optB88-vdW//rev-vdW-DF2 gives Al(C2H5)Br2 on aluminum-terminated D0₂₃-structured ZrAl3(110) (remark: the same calculation in rev-vdW-DF2 missed its lab check on binding energies) an adsorption free energy in the harmonic approximation at 200 °C and 10 Pa of -0.71 eV, an adsorption free energy in the harmonic approximation at 300 °C and 10 Pa of -0.44 eV and an adsorption free energy in the harmonic approximation at 400 °C and 10 Pa of -0.16 eV.
rev-vdW-DF2 predicts that atomic I adsorbed on Al-terminated NiAl(100) (remark: this method missed its lab check on binding energies) has an adsorption free energy in the harmonic approximation at 200 °C and 10 Pa of -2.36 eV, an adsorption free energy in the harmonic approximation at 300 °C and 10 Pa of -2.16 eV and an adsorption free energy in the harmonic approximation at 400 °C and 10 Pa of -1.96 eV.
rev-vdW-DF2 predicts that Rh(100) with adsorbed CH2CF2 (remark: this method missed its lab check on binding energies) has an adsorption free energy in the harmonic approximation at 200 °C and 10 Pa of -0.16 eV, an adsorption free energy in the harmonic approximation at 300 °C and 10 Pa of 0.09 eV and an adsorption free energy in the harmonic approximation at 400 °C and 10 Pa of 0.34 eV.
r²SCAN+rVV10//rev-vdW-DF2 gives AlH(CH3)Cl adsorbed on Al/Cu-terminated η2-CuAl(001) (axes b < c < a) (remark: the same calculation in rev-vdW-DF2 missed its lab check on binding energies) an adsorption free energy in the harmonic approximation at 200 °C and 10 Pa of -0.91 eV, an adsorption free energy in the harmonic approximation at 300 °C and 10 Pa of -0.64 eV and an adsorption free energy in the harmonic approximation at 400 °C and 10 Pa of -0.37 eV.
r²SCAN+rVV10//rev-vdW-DF2 predicts that CH3CHO adsorbed on Ni(111) (remark: the same calculation in rev-vdW-DF2 missed its lab check on binding energies) has an adsorption free energy in the harmonic approximation at 200 °C and 10 Pa of 0.18 eV, an adsorption free energy in the harmonic approximation at 300 °C and 10 Pa of 0.45 eV and an adsorption free energy in the harmonic approximation at 400 °C and 10 Pa of 0.72 eV.
rev-vdW-DF2 gives SiH3Br(ads) on the mixed Si–Ti termination of C54-TiSi2(131) (unit cell edges a < b < c) (remark: this method missed its lab check on binding energies; some starts fell apart, so it may be short-lived) an adsorption free energy in the harmonic approximation at 200 °C and 10 Pa of -0.46 eV, an adsorption free energy in the harmonic approximation at 300 °C and 10 Pa of -0.22 eV and an adsorption free energy in the harmonic approximation at 400 °C and 10 Pa of 0.03 eV.
rev-vdW-DF2 predicts that MoOBr3/Mo5Si3(110) (Si-terminated) (remark: this method missed its lab check on binding energies) has an adsorption free energy in the harmonic approximation at 200 °C and 10 Pa of -2.06 eV, an adsorption free energy in the harmonic approximation at 300 °C and 10 Pa of -1.74 eV and an adsorption free energy in the harmonic approximation at 400 °C and 10 Pa of -1.42 eV.
optB88-vdW//rev-vdW-DF2 predicts that Al(N(CH3)2)2(Me-amd) on Al/Ir-terminated IrAl(110) (Me-amd: N,N'-dimethylacetamidinate) (remark: the same calculation in rev-vdW-DF2 missed its lab check on binding energies) has an adsorption free energy in the harmonic approximation at 400 °C and 10 Pa of -0.31 eV.